r2SCAN ΔSCF on r2SCAN+rVV10 geometries predicts that a Hf atom (in C6H19HfN3; bonded to 3 N, and to 3 O of the surface) of reacted Hf(NMe2)4 (split into C6H19HfN3 (with H from the slab, on Hf and O) and C2H7N (with H from the slab, with no bond to the surface)) on hydroxylated m-HfO2(-111) with 2.3 terminal OH, 2.3 bridging OH and 2.3 H2O per nm² (surface coverage 0.76 nm⁻²) (remark: not checked against measurements; other products may be lower; less sure for a transition metal in a compound) has a Hf 4f7/2 binding energy shift relative to Hf bonded to 4 N in gas-phase Hf(NMe2)4 of 0.61 eV, an initial-state contribution to the Hf 4f7/2 core-level shift relative to Hf bonded to 4 N in gaseous Hf(NMe2)4 of 1.51 eV and a final-state term of the Hf 4f7/2 CLS (total minus initial-state part) relative to Hf bonded to 4 N in gaseous TDMAH of -0.90 eV.
optB88-vdW//rev-vdW-DF2 predicts that the reaction Si2Cl6* → 2 SiCl3* on Si-terminated tetragonal MoSi2(112) precovered with 6.5 Cl per nm² (1.24 nm² cell) (remark: the same calculation in rev-vdW-DF2 missed its lab check on clean surfaces' barriers; the surface itself rearranges; the layer rearranges into a higher form than its reference, and a lower one may exist; may include a further rebuilding of the surface; a lower path, on which other bonds change too, may exist; the clean surface's value is doubtful) has a change in transition-state energy from the clean surface, with both energies relative to the gas of 3.11 eV.
DFT-r2SCAN gives an O atom (bonded to 2 Ga and 1 Zn; 2.62 Å from the defect) at interstitial H (charge -1; as H on metal; nearest metals Zn at 1.6 Å, Zn at 1.7 Å, Zn at 2.8 Å, Zn at 2.8 Å and Ga at 2.9 Å) in amorphous InGaZnO_x (In/Ga/Zn molar ratio 1/3/6) (remark: such values missed their lab check; a learned potential made the glass; usually not the lowest form at this charge; includes a lasting rearrangement of the glass) an electric quadrupole coupling constant C_Q of the O-17 nucleus of 5.91 MHz and an asymmetry parameter η of the electric field gradient tensor of 0.39.
DFT-r2SCAN gives a substitutional calcium impurity at the aluminum site paired with a substitutional chlorine impurity at the oxygen site in sapphire (Al2O3) (charge state 0) (remark: such values missed their lab check) an initial-state EB(defective) − EB(pristine) for O 1s, averaged over 2 atoms 2.2 Å from the defect center of -0.72 eV, an initial-state EB(defective) − EB(pristine) for O 1s, averaged over 2 atoms 2.3 Å from the defect center of -0.57 eV, an O 1s initial-state CLS (binding-energy scale, perfect-crystal reference) of one atom at a distance of 2.7 Å from the defect centre of 0.06 eV, an O 1s initial-state CLS (binding-energy scale, perfect-crystal reference) of one atom at a distance of 3.1 Å from the defect centre of -0.88 eV, an initial-state EB(defective) − EB(pristine) for O 1s, averaged over 2 atoms 3.4 Å from the defect center of 0.03 eV and an initial-state EB(defective) − EB(pristine) for O 1s, averaged over 2 atoms 3.7 Å from the defect center of 0.11 eV.
r2SCAN molecular dynamics predicts that one impact of a neutral 25 eV Ar atom on Si(100)-(2×1), with one H on each dimer atom, after adding 5.1 HCl per nm² (incident along the normal, aimed at a point 0.1 Å from the highest Si atom, on a line that passes 1.65 Å from Cl 1.1 Å above the top and 0.10 Å from Si at the top, slab at 0 K, depths below the host's highest atom, negative above it) (remark: one trajectory, not a mean) has a potential energy gain after 1.2 fs of -0.01 eV, a potential energy gain after 7.1 fs of 0.10 eV, a potential energy gain after 13 fs of 0.98 eV, a potential energy gain after 19 fs of 4.41 eV, a potential energy gain after 26.9 fs of 10.88 eV and a potential energy gain after 31.5 fs of 13.26 eV.
r2SCAN + Kubo-Greenwood on PBEsol geometries predicts that Ru48W12N40 (amorphous) (melt-and-quench structure, atoms held fixed) (remark: this method missed its lab check on glasses; a learned potential made the glass) has a ρ(T → 0) of 205 μΩ·cm.
RPBE gives a Si dangling bond (backed by three Si, a model of the Pb1 centre) near the interface of SiO2/Si(001) interface (model 2) (1.1 Å into the Si from interface 2, total charge 0, reaction: Si• + H2O → Si-OH + H) (remark: one path at one site in one model; the released atom ends up bonded, not free; not checked against measurements) an activation barrier in the forward direction of 0.67 eV, a reverse activation energy of 0.56 eV and a reaction energy, ΔE of 0.10 eV.
LAK on r2SCAN geometries predicts that Si3Ge (P-4m2) with Bi on 0.521% of the Si sites (1.9×10²⁰ cm⁻³) (ordered alloy, periodic array of neutral dopants, site beside 2 Si and 2 Ge, at the undoped r2SCAN lattice, site symmetry mm2, no spin-orbit coupling) (remark: not checked against measurements; another form is close in energy, and other methods may prefer it) has an EF relative to the CB edge (undoped host, rigid bands, equal number of added electrons) of 0.202 eV and a N(EF) of the undoped host with rigid bands filled to the same electron concentration of 2.4e+21 per eV per cm³.
DFT-PBEsol gives the band of the O-H stretch of weakly hydrogen-bonded OH bonded to Si (one mode per cell) at the reacting site after the step O-HfCl3* + glycol → O-HfCl2(OCH2CH2OH)* + HCl (earlier: HfCl4 binds at O-H and loses Cl as HCl) on Q³ α-cristobalite SiO2(101) surface (4.9 SiOH nm⁻²) (supercell cross-section 1.6 nm²) (remark: not checked against measurements; another conformer than in r2SCAN+rVV10; the product may have lower forms; rough, from few k-points) an infrared intensity per cell, sum of the two in-plane polarizations of 320 km/mol.
DFT-HSE06 gives C on O's site next to C on O's site in monoclinic ZrO2 [P21/c] (charge +1, spin 1/2, on the O site with 3 Zr at a mean 2.09 Å and the O site with 3 Zr at a mean 2.09 Å, about C1 symmetry, nucleus: Zr with 6 O at 2.06 to 2.22 Å and 1 C at 2.38 Å, 2.38 Å from the atom with the most spin) (remark: not checked against measurements) a ⁹¹Zr quadrupole coupling constant CQ of -48.5 MHz and a ηQ of 0.39.
PBEsol on r2SCAN geometries gives an extra Pd atom in amorphous Ta2N (relaxed from the largest voids, mean over sites) (remark: the same calculation in r2SCAN missed its lab check; a learned potential made the glass; other atoms move most in some hops; the glass settled further at some sites; single hops understate the barrier to diffusion) a solution energy at the easiest hop's saddle against bulk Pd of 1.24 eV.
DFT-HSE06 predicts that a silicon vacancy close to the interface between a SiO2 overlayer and 4H-SiC(11-20) (4-fold C-coordinated site in 4H-SiC, 5.3 Å away from interface 1) (remark: one site in one model) has a total spin magnetisation in charge state -4 of 0.00 Bohr magnetons and a minimum carbon–carbon separation across the vacancy in the -4 charge state of 3.36 Å.
ωB97X-D3(BJ) predicts that the silylation channel of the gas-phase W(CH3)6 + SiH4 reaction leading to W(SiH3)(CH3)5 + CH4 has a W-Si distance (new bond, first product) of 2.51 Å, a Mayer's bond order for the new tungsten-silicon bond in the first-listed product of 0.98, a q_W (Hirshfeld, product 1) of 0.53 e, a r_H–C (new bond in product 2) of 1.10 Å and a H–C Mayer bond order in the second product (new bond) of 1.00.
DFT-r2SCAN gives a Zn atom (neighbours O at 1.90, 1.93 and 1.94 Å; nearest metal In at 2.75 Å; 1.9 Å from the defect) at an O vacancy holding one H (charge 0; as H on metal; the missing O was bonded to 2 In and 2 Zn; nearest metals Zn at 1.9 Å, In at 2.0 Å, In at 2.0 Å, Zn at 2.3 Å and Zn at 3.1 Å) in amorphous InGaZnO_x (In/Ga/Zn molar ratio 5/1/6) (remark: not checked against measurements; a learned potential made the glass; it may ionize in a larger cell; the isotropic part lacks core polarization; this form is never the stable one in HSE06) an isotropic ⁶⁷Zn hyperfine coupling constant of 143 MHz, a ⁶⁷Zn hyperfine coupling Axx (smallest-magnitude principal value) of 134 MHz, a ⁶⁷Zn hyperfine tensor eigenvalue of second-largest magnitude of 135 MHz and a largest-magnitude principal value of the ⁶⁷Zn hyperfine tensor of 161 MHz.
r2SCAN on HSE06 geometries predicts that a substitutional magnesium impurity at the hafnium site paired with a substitutional silicon impurity at the hafnium site in HfZrO4 [Pc, no. 7] (polar orthorhombic phase, Hf and Zr in alternate (001) planes, charge -1, spin 1/2, about C1 symmetry, nucleus: Mg with 6 O at 2.02 to 2.42 Å, part of the defect, 5.24 Å from the atom with the most spin) (remark: this charge is never the stable one; the isotropic part lacks core polarization) has a ²⁵Mg isotropic hyperfine coupling constant of 0.09 MHz and a ²⁵Mg axial hyperfine parameter b (A∥ = a + 2b) of -0.04 MHz.
ωB97M-V/C-PCM//B3LYP-D4 gives the reaction in which HF, acting with HCl, splits the Si–O bond of Si(CH3)2(OH)–OSiH3 (a cluster model of a low-dielectric-constant organosilicate) in water (with 3 extra water molecules treated explicitly, 1 mol L⁻¹ preassembled etchant, via an associative pathway) (remark: this method missed its lab check) a largest free energy barrier at 25 °C measured from the reactants or any preceding minimum of 65.2 kJ/mol and a log10 of the Eyring rate constant per bond (s⁻¹) at 25 °C and 1 M preassociated etchant of 1.4.
DD-r2SCAN gives a substitutional fluorine impurity at the oxygen site paired with the zinc vacancy in zincite (ZnO) (M_tot = 2 μ_B at q = +1, M_tot = 1 μ_B at q = 0) a configuration coordinate displacement ΔQ for the +1/0 transition of 2.74 amu^½ Å and a largest atomic displacement between the +1 and 0 charge states of 0.17 Å.
DFT-r2SCAN predicts that a Ga atom (with a share of the trapped electrons; neighbours O at 1.87, 1.90 and 1.92 Å; nearest metal Zn at 2.32 Å; 4.51 Å from the defect) at interstitial H (charge -1; as a hydroxyl; nearest metals Zn at 2.3 Å, Zn at 2.4 Å, Ga at 2.6 Å, Zn at 2.9 Å and Ga at 2.9 Å) in amorphous Ga-Zn oxide (Ga:Zn = 1:1) (remark: such values missed their lab check; a learned potential made the glass; metals trap two of the electrons; includes a lasting rearrangement of the glass) has a C_Q(⁷¹Ga) of -25.5 MHz and an asymmetry parameter η of the electric field gradient tensor of 0.49.
DFT (LDA) predicts that vacancy-compensated Ba-doped Pca2₁ HfO2, Ba on 6.25% of cation sites and vacancies on 3.12% of O sites ((001) thin film, in-plane biaxial strain 0%, one Hf30Ba2O62 quasirandom supercell, homogeneous ferroelectric switching along the Pbcm path in which O²⁻ penetrates the cation planes) (remark: the same calculation in r2SCAN+rVV10 missed its lab check; real films switch at far lower fields) has an Ec,int from the path's maximum slope, forward direction of 18.6 MV/cm and an intrinsic switching field from the maximum slope of the energy path, backward of 18.5 MV/cm.
DFT-r2SCAN gives a substitutional cadmium impurity at the titanium site in RuTi [Pm-3m, no. 221] a QTAIM atomic charge q(Cd) of 0.05 e, a magnetic moment on the Cd atom of 0 Bohr magnetons, a defect relaxation volume of 3.4 Å3, a nearest Cd–Ru separation of 2.74 Å and a nearest Cd–Ti separation of 3.02 Å.
G0W0@ωB97X-D3(BJ)//ωB97X-D3(BJ) gives gaseous Ir(CO)(PF3) (name: carbonyl(trifluorophosphine)iridium) (remark: not checked against measurements) a binding energy of occupied level 13, counted from the highest, with levels of like energy grouped of 19.0 eV, a binding energy of occupied level 14, counted from the highest, with levels of like energy grouped of 19.6 eV, a binding energy of occupied level 15, counted from the highest, with levels of like energy grouped of 19.8 eV, a binding energy of occupied level 16, counted from the highest, with levels of like energy grouped of 22.9 eV, a binding energy of occupied level 17, counted from the highest, with levels of like energy grouped of 35.5 eV and a binding energy of occupied level 18, counted from the highest, with levels of like energy grouped of 38.6 eV.
DFT-PBEsol predicts that Cl diffusion in bulk hcp Ru (remark: the same calculation in r2SCAN missed its lab check) has an excess energy of Cl on a substitutional site over the most favorable Cl configuration there of 0.00 eV, an energy of substitutional Cl paired with an Ru-site vacancy, relative to the lowest-energy Cl state there of 1.57 eV and a relative stability of the Cl interstitial/interstitialcy (energy above the lowest-energy Cl state there) of 3.12 eV.
DFT-HSE06 gives a substitutional aluminum impurity at the gallium site paired with a substitutional lithium impurity at the zinc site in InGaZnO4 [P2/m, no. 10] (no cation disorder, net spin moment per supercell 2 μB in charge state +1 and 1 μB in charge state 0) (remark: the pair isn't bound at some charges; from an extrapolated curve; such values missed their lab check) a Franck–Condon shift dFC in charge state +1, from the geometry of charge state 0 of 0.71 eV and a S (q = +1, from the q = 0 geometry) of 20.
PBE0-D3(BJ)//ωB97X-D3(BJ) gives the gas-phase dissociative ionization e⁻ + IrCp(CO)(thf) → Ir(CO)(thf) + Cp⁺ + 2 e⁻ (thf: tetrahydrofuran) (remark: not checked against measurements) an Eth (thermochemical, 0 K) of 11.10 eV.